DFT results

Compound	Theory	Remark	ΔrE for separately adsorbed species [eV]
surface reaction cyclo[C(C)CCHCHCHCH](a) → CCHCHCHCHCC(a) on the Mo(110) facet	rev-vdW-DF2	not checked against measurements	-0.69